First-principles data

r²SCAN+rVV10 with HSE06 band edges run on P4/mmm BaNb7O9(001) on R-3m AgInO2(01-12) (remark: this method failed a lab check: a barrier's change between two metals on one substrate) finished: ΦBn = -0.14 eV, ΦBp = 1.76 eV
r²SCAN with HSE06 band edges run on crystalline CrPt/HfO2 gate stack (remark: a learned potential made the glass; doubtful) finished: ΦBp = 3.486 eV
r²SCAN with HSE06 band edges run on WSi2/InAs(001) interface (remark: this method failed a lab check: a barrier's change between two contacts on one III–V crystal; this method failed a lab check: a barrier's change between two nitrides or other such compounds on Si or Ge) finished: ΦBn = -0.28 eV, ΦBp = 0.53 eV
r²SCAN+rVV10 run on fcc Au(100)/monoclinic NdSe2(100) finished: shortest distance across the interface = 2.70 Å, interface dipole potential step ΔV = 0.41 eV